Calculated properties

1. low quartz (SiO2), Ir_i, charge 0, spin 1/2, about C1 symmetry, nucleus: O with 2 Si at 1.61 to 1.63 Å, 2.91 Å from the atom with the most spin: hybrid DFT (HSE06) Np↑ − Np↓ in the atom's PAW sphere 0.009 electrons
2. monoclinic ZrO2 in P2_1/c, Ge_Zr-Ge_Zr associate, charge -1, spin 1/2, about C1 symmetry, nucleus: O with 1 Ge at 1.83 Å and 2 Zr at 2.11 to 2.18 Å, 1.83 Å from the atom with the most spin: hybrid DFT (HSE06) (remark: this charge is never the stable one) Np↑ − Np↓ in the atom's PAW sphere 0.054 electrons
3. wurtzite AlN in P6_3mc, Y_Al-B_Al associate, charge -1, spin 1/2, about Cs symmetry, nucleus: N with 4 Al at 1.85 to 1.89 Å, 2.98 Å from the atom with the most spin: hybrid DFT (HSE06) Np↑ − Np↓ in the atom's PAW sphere 0.022 electrons
4. monoclinic HfO2 in P21/c, Mg on Hf's site next to N on O's site, charge 0, spin 1/2, on the O site with 3 Hf at a mean 2.08 Å, about C1 symmetry, nucleus: N with 1 O at 1.37 Å, 2 Hf at 2.21 to 2.24 Å and 1 Mg at 2.37 Å, part of the defect and with the most spin: hybrid DFT (HSE06) Np↑ − Np↓ in the atom's PAW sphere 0.475 electrons